Simulation summary

HSE06+MBD-FI (on r2SCAN+rVV10's structures) predicts that NaOH·H2O (space group Pbca) (scheme: MBD-FI, parts: layers) has an interlayer binding energy (HSE06+MBD-FI) of 22.1 meV/Å^2.
r2SCAN meta-GGA gives a neutral N-site vacancy (V_{N}) in Be4ThN4 (space group #131) a vacancy-induced Δμ_tot of 0.00 μB.
r2SCAN+rVV10 predicts that Ti6Sn4W3MoO32 (space group #1) has a modulus of rigidity of 77 GPa and an E-modulus of 197 GPa.
r2SCAN meta-GGA predicts that the (100) surface of YPd4Cu6Au2 (space group Cm) has a surface energy γ of 1.4 J m⁻².